Simulation summary

Calculations on an O atom (neighbours Zn at 1.94 Å (which has 4 O), In at 2.05 Å (4 O), In at 2.10 Å (5 O); 3.28 Å from the defect) at an O vacancy holding one H (charge +1; as H on metal; the missing O was bonded to 1 In and 2 Zn; nearest metals Zn at 1.9 Å, In at 1.9 Å, Zn at 2.4 Å, In at 3.4 Å and In at 3.5 Å) in amorphous InZnO_x (In/Zn = 2/1) with LAK ΔSCF on r²SCAN geometries (remark: not checked against measurements; a learned potential made the glass; without the cell's charged background, about 0.2 eV higher per unit of positive charge) yield an EB(O 1s) − ⟨EB(O 1s, defect-free film)⟩ of -0.19 eV.
Calculations on an O atom (neighbours Ga at 2.04 Å (which has 5 O), Zn at 2.06 Å (4 O), In at 2.11 Å (4 O), In at 2.26 Å (6 O); 2.77 Å from the defect) at an O vacancy (charge +2; the missing O was bonded to 1 In, 1 Ga and 1 Zn; nearest metals In at 2.3 Å, Zn at 2.7 Å, Zn at 2.7 Å, Ga at 3.2 Å and Ga at 3.4 Å) in a-In–Ga–Zn–O with cation ratio In:Ga:Zn = 4:2:3 with HSE06 ΔSCF on r²SCAN geometries (remark: not checked against measurements; a learned potential made the glass; includes a lasting rearrangement of the glass; without the cell's charged background, about 0.2 eV higher per unit of positive charge) yield an EB(O 1s) − ⟨EB(O 1s, defect-free film)⟩ of 0.16 eV.